First-principles data

Within r²SCAN+rVV10, Sr2YInTe5 (space group Cmc21) is found to have an average electron effective mass of 0.33 m0. Within DFT (r2SCAN), ZnRu₆V₅ (space group Cmmm, no. 65) is found to have a bulk modulus B0 of 255 GPa. Ni₃Na₃IO₈ (space group R3̄m, no. 166) was studied in r²SCAN+U, where its density of states effective mass for electrons equals 0.41 m0, its conduction-band effective DOS at room temperature equals 6.5e+18 per cm³, its energy distance to the next-lowest conduction band with the same spin orientation equals 2.07 eV, its separation between the spin-up and spin-down conduction band minima equals 0.10 eV, its effective hole mass equals 5.8 m0 and its hole density-of-states effective mass equals 13 m0. Within DFT (r2SCAN), Pt₆Ca₂B (space group Fm3̄m, no. 225) is found to have a N(EF) including spin-orbit coupling of 0.45 per eV per atom and a cohesive energy per atom with spin-orbit coupling (SOC) of 5.34 eV atom⁻¹.